Calculated properties

When mitrofanovite Pt3Te4 (#166) is calculated with PBE+D3(BJ), the electronic density of states near the Fermi level (within about 0.4 eV) is 0.329 states/eV per atom.

When Si incorporated on the As sublattice (site 3 of 8) in monoclinic As4 P1 (#8) (1 in 24) is calculated with PET-OMAD-S (machine-learned potential) (remark: doubtful: it includes the strain energy of another functional's geometry), the energy of substitution is 0.1 eV.

When a (010) slab of monoclinic Ge1 Si1 Sn1 (#8) (6.3 Å film, hydrogen-capped) is calculated with PBE, the centre-to-centre vertical distance between the film's highest and lowest atoms other than hydrogen is 4.223 Å and the shortest distance between non-H atoms is 2.356 Å.

We ran r2SCAN+rVV10 on Pt incorporated on the Au sublattice in A15 Ti3Au (1 in 8) and found that its electronic density of states near the Fermi level (within about 0.4 eV) is 1.032 states/eV per atom.

When a freestanding sheet of orthorhombic tin monoxide (#31) (1 layer) is calculated with HSE06@PBE, the IP is 6.0 eV. In experiments on SnO (P4/nmm), the ionisation energy is 4.65 eV (film, p-type, measured in air, photoelectron spectroscopy in air).

When rhombohedral cesium potassium bromide (CsKBr2) (#166) is calculated with PBE, the C13 is 8.97 GPa, the C33 is 17.76 GPa and the C44 is 8.71 GPa.

We ran PBE on a (11-20) slab of A7 antimony (6.6 Å film) and found that its IP is 4.7 eV.

We ran HSE06@PBE on the (111) surface of fluorite-type SrCl2 (Fm-3m) (8.0 Å film) and found that its IP is 8.2 eV.

We ran rev-vdW-DF2 on a neutral missing W atom in hexagonal tantalum tungsten telluride (TaWTe4) (#187) (24-atom cell, from the pure elements) and found that its formation enthalpy is 2.2 eV.

When the (11-20) surface of MgIn2TiN4 (P-6m2) (7.0 Å film) is calculated with PET-OMat-S (machine-learned potential), the E_surf is 1.2 J/m².

We ran LDA on a (010) slab of orthorhombic As2 Ga3 P1 (#44) (18.0 Å film) and found that its calculated direct gap Eg,dir is 0.794 eV.

We ran PBE+D3(BJ) on a sheet of Sn3S2Se4 (R3) (1 layer) and found that its cleavage energy is 0.3 J/m².

When monoclinic Ag10 Cl3 I1 P2 S8 (#8) is calculated with WC (remark: doubtful), the hole eff. mass (directional harmonic avg.) is 2.202 m₀.

When a neutral interstitial F atom in hexagonal strontium silver arsenide (SrAgAs) (#194) (24-atom cell, from the pure elements) is calculated with r²SCAN, the formation enthalpy is -3.7 eV.

We ran PBEsol on AuCu3-type YIn3 (remark: doubtful) and found that its electronic density of states near the Fermi level (within about 0.4 eV) is 0.395 states/eV per atom.

We ran SCC-DFTB (tight binding) on a (111) slab of silver (9.4 Å film) and found that its electronic density of states near the Fermi level (within about 0.2 eV) is 0.361 states/eV per atom.

We ran PBE on Sn incorporated on the Al sublattice (site 2 of 4) in kyanite (Al2SiO5) (#2) (1 in 8) and found that its a-axis lattice constant is 5.758 Å, its length of lattice vector b is 7.322 Å, its c-axis length is 8.071 Å, its doped-site bond distance d_avg, averaged over the 6 nearest neighbours is 2.189 Å and its lattice volume change on a per-atom basis is 5.517 %.

When orthorhombic lithium silver palladium hydride (Li3AgPd2H4) (#38) is calculated with PET-MAD-S 1.6 (machine-learned potential), the isotropic shear modulus μ (Hill approximation) is 25.00 GPa, the isotropic Young's modulus in the Voigt–Reuss–Hill (VRH) scheme is 64.93 GPa, the max. Γ phonon freq. (computed cell) is 1679 cm-1, the energy of mixing ΔE_mix (reference states: Li2PdH2 and Ag2PdH2, both in space group I4/mmm) is 0.389 meV per atom, the ν_VRH is 0.298 and the longitudinal sound speed in the polycrystalline material is 3.948 km s⁻¹.

When cubic yttrium thallium zinc arsenide (Y3TlZnAs4) (#215) is calculated with GLLB-SC, the hole eff. mass (directional harmonic avg.) is 0.740 m₀.

When neutral antisite Pt on the Al sublattice (13-fold site) in monoclinic intermetallic Pt3Zn3Al2 (#6) (32-atom cell, from the pure elements) is calculated with AM05 (remark: doubtful: it includes the strain energy of another functional's geometry), the formation enthalpy is 0.8 eV.

When a (100) slab of tetragonal lithium calcium silicate (#121) (12.6 Å film) is calculated with MACE-MPA-0 (machine-learned potential), the E_surf is 1.0 J/m².

We ran PBE on a (001) slab of FeB-type manganese monoboride (#62) (4.1 Å film) (remark: doubtful) and found that its mean NN distance is 1.884 Å, its height difference between the highest and lowest nuclei in the film is 2.956 Å and its minimum distance between any two atoms is 1.658 Å.

We ran vdW-DF on neutral antisite Cu on the Ni sublattice in cubic nickel copper silicide (NiCuSi) (#216) (24-atom cell) and found that its electronic density of states near the Fermi level (within about 0.4 eV) is 0.432 states/eV per atom.

We ran LDA on a freestanding sheet of monoclinic Al1 Se2 Te2 V1 (#6) (1 layer) (remark: doubtful) and found that its spin polarization ratio near the Fermi energy is 36.07 %.

When a freestanding sheet of Hf2 S3 Se5 V2 is calculated with LDA, the electronic density of states near the Fermi level (within about 0.4 eV) is 0.495 states/eV per atom, the spin polarization ratio near the Fermi energy is 13.88 % and the max. atomic spin moment ms is 0.562 Bohr magnetons.

We ran PBEsol on a (11-20) slab of trigonal indium aluminum antimonide (In2AlSb3) (#156) (6.8 Å film) and found that its E_vac − E_CBM is 4.6 eV.

When a (11-20) slab of trigonal As2 Ga3 N1 (#156) (5.6 Å film) is calculated with PET-OMAD-S (machine-learned potential), the E_surf is 0.4 J/m².

When ZrTiN2 (R-3m) is calculated with PBE, the cell volume per atom is 11 Å³ per atom.

We ran PET-OMAD-S (machine-learned potential) on hexagonal titanium niobium aluminum carbide (TiNb4AlC2) (#187) and found that its lowest zone-center optical phonon frequency (negative if imaginary) is 60.43 cm-1.

We ran LDA on Cr incorporated on the vanadium sublattice (site 2 of 2) in monoclinic vanadium tantalum titanium carbide (V2TaTiC4) (#13) (25% Cr) and found that its electronic density of states near the Fermi level (within about 0.4 eV) is 0.469 states/eV per atom, its total spin moment ms of the cell is 0.001 Bohr magnetons and its max. atomic spin moment ms is 0.001 Bohr magnetons.

When a neutral missing O atom (6-fold site) in hexagonal lanthanum oxide (#164) (30-atom cell, La-rich) is calculated with PBE (remark: doubtful: it includes the strain energy of another functional's geometry), the formation enthalpy is 0.8 eV.

When a neutral missing S atom in orthorhombic Li1 Nb1 O1 S1 (#25) (32-atom cell, from the pure elements) is calculated with PET-MAD-S 1.6 (machine-learned potential), the formation enthalpy is 2.0 eV.